Calculated properties

We ran r2SCAN with HSE06 band edges on substitutional Mg on the La site in La2Pd2O5 (space group #84) (remark: further charges may be stable) and found that its number of unpaired electrons (q = 0) is 1 and its number of unpaired electrons (q = -1) is 0.00.
We ran r2SCAN with HSE06 band edges on Mg on Al's site in anorthite (CaAl2Si2O8) (space group P-1) (site 2i at 0.02 0.78 0.56) (remark: further charges may be stable) and found that its number of unpaired electrons (q = 0) is 1 and its number of unpaired electrons (q = -1) is 0.00.
When interstitial Mg in Mg3Te2Se (space group Cc) is calculated with r2SCAN+rVV10 with HSE06 band edges (remark: further charges may be stable), the number of unpaired electrons (q = +2) is 0.00, the number of unpaired electrons (q = +1) is 1 and the number of unpaired electrons (q = 0) is 0.00.
When interstitial O in orthorhombic LaScO3 (space group Pnma) is calculated with r2SCAN with HSE06 band edges, the number of unpaired electrons (q = +1) is 1, the number of unpaired electrons (q = 0) is 0.00 and the number of unpaired electrons (q = -2) is 0.00.
We ran r2SCAN with HSE06 band edges on substitutional Nb on the Si site in BeSiAsP (space group #9) and found that its number of unpaired electrons (q = +1) is 0.00, its number of unpaired electrons (q = 0) is 1 and its number of unpaired electrons (q = -1) is 2.
We ran r2SCAN+rVV10 with HSE06 band edges on substitutional F on the S site in rhombohedral boron monosulfide and found that its number of unpaired electrons (q = +1) is 0.00, its number of unpaired electrons (q = 0) is 1 and its number of unpaired electrons (q = -1) is 0.00.
When the Cd vacancy in wurtzite cadmium(II) sulfide is calculated with r2SCAN+rVV10 with HSE06 band edges, the number of unpaired electrons (q = +2) is 0.00, the number of unpaired electrons (q = 0) is 0.00, the number of unpaired electrons (q = -1) is 1 and the number of unpaired electrons (q = -2) is 0.00.
When a S interstitial in KCuS (space group #62) is calculated with r2SCAN+rVV10 with HSE06 band edges (remark: further charges may be stable), the number of unpaired electrons (q = 0) is 0.00, the number of unpaired electrons (q = -1) is 1 and the number of unpaired electrons (q = -2) is 0.00.
We ran r2SCAN with HSE06 band edges on As on Ta's site in B-Ta2O5 (space group C2/c) and found that its number of unpaired electrons (q = +2) is 0.00, its number of unpaired electrons (q = +1) is 1, its number of unpaired electrons (q = 0) is 0.00 and its number of unpaired electrons (q = -2) is 0.00.
We ran r2SCAN with HSE06 band edges on a Ge antisite on the Zn site in β-NaFeO2-type zinc germanium dinitride and found that its number of unpaired electrons (q = +2) is 0.00, its number of unpaired electrons (q = +1) is 1 and its number of unpaired electrons (q = 0) is 0.00.
When substitutional O on the F site in BaSr3F8 (space group #221) is calculated with r2SCAN with HSE06 band edges, the number of unpaired electrons (q = +2) is 1, the number of unpaired electrons (q = 0) is 1 and the number of unpaired electrons (q = -1) is 0.00.
When a Ga antisite on the Na site in Na8Ga2O7 (space group #14) (reduced coordinates (-0.0, 0.23, 0.13), position 4e) is calculated with r2SCAN with HSE06 band edges, the number of unpaired electrons (q = +2) is 0.00, the number of unpaired electrons (q = +1) is 1 and the number of unpaired electrons (q = 0) is 0.00.
We ran r2SCAN with HSE06 band edges on a Ti antisite on the Zn site in defect spinel Zn2Ti3O8 (remark: further charges may be stable) and found that its number of unpaired electrons (q = +2) is 0.00 and its number of unpaired electrons (q = +1) is 1.
When substitutional Cd on the Ag site in silver(I) permanganate (AgMnO4) (space group #14) is calculated with r2SCAN with HSE06 band edges, the number of unpaired electrons (q = +1) is 0.00 and the number of unpaired electrons (q = 0) is 1.
When the Sc vacancy in BaSc2Te4 (space group #62) (on the 4c site with fractional coordinates (0.06, 0.25, 0.39)) is calculated with r2SCAN+rVV10 with HSE06 band edges (remark: further charges may be stable), the number of unpaired electrons (q = +1) is 0.00, the number of unpaired electrons (q = -1) is 0.00, the number of unpaired electrons (q = -2) is 1 and the number of unpaired electrons (q = -3) is 0.00.
When a Mg antisite on the Ge site in Cu2MgGeTe4 (space group #121) is calculated with r2SCAN+rVV10 with HSE06 band edges (remark: further charges may be stable), the number of unpaired electrons (q = -1) is 1 and the number of unpaired electrons (q = -2) is 0.00.
We ran r2SCAN with HSE06 band edges on the N vacancy in Ba3NF3 (space group #11) (remark: further charges may be stable) and found that its number of unpaired electrons (q = +3) is 0.00, its number of unpaired electrons (q = +2) is 1 and its number of unpaired electrons (q = +1) is 0.00.
When substitutional N on the O site in MgHgO2 (space group #166) is calculated with r2SCAN with HSE06 band edges, the number of unpaired electrons (q = +1) is 2, the number of unpaired electrons (q = 0) is 1 and the number of unpaired electrons (q = -1) is 0.00.
We ran r2SCAN with HSE06 band edges on an Al interstitial in alpha-lithium aluminum hexafluoride (remark: further charges may be stable) and found that its number of unpaired electrons (q = +3) is 0.00, its number of unpaired electrons (q = +1) is 0.00, its number of unpaired electrons (q = 0) is 1, its number of unpaired electrons (q = -1) is 0.00, its number of unpaired electrons (q = -2) is 1 and its number of unpaired electrons (q = -3) is 0.00.
We ran r2SCAN with HSE06 band edges on a F interstitial in barium hexafluorostannate (BaSnF6) (space group #148) and found that its number of unpaired electrons (q = +1) is 0.00, its number of unpaired electrons (q = 0) is 1 and its number of unpaired electrons (q = -1) is 0.00.
We ran r2SCAN with HSE06 band edges on substitutional Al on the Zr site in barium zirconium borate (BaZr(BO3)2) (space group #148) (remark: further charges may be stable) and found that its number of unpaired electrons (q = 0) is 1 and its number of unpaired electrons (q = -1) is 0.00.
When Mn on Pb's site in Pb5O4(SO4) (space group P21/c) (site 4e at 0.38 0.06 0.62) is calculated with r2SCAN with HSE06 band edges (remark: further charges may be stable), the number of unpaired electrons (q = +2) is 3, the number of unpaired electrons (q = +1) is 4 and the number of unpaired electrons (q = 0) is 5.
When the O vacancy in orthorhombic strontium tin oxide (space group #62) (on the 4c site with fractional coordinates (0.49, 0.25, 0.57)) is calculated with r2SCAN with HSE06 band edges (remark: further charges may be stable), the number of unpaired electrons (q = +2) is 0.00, the number of unpaired electrons (q = +1) is 1 and the number of unpaired electrons (q = 0) is 0.00.
We ran r2SCAN with HSE06 band edges on substitutional C on the O site in lithium orthogermanate (Li4GeO4) (space group #63) (8g site at (0.2, 0.54, 0.25)) (remark: further charges may be stable) and found that its number of unpaired electrons (q = +4) is 0.00, its number of unpaired electrons (q = +2) is 0.00, its number of unpaired electrons (q = 0) is 2 and its number of unpaired electrons (q = -1) is 1.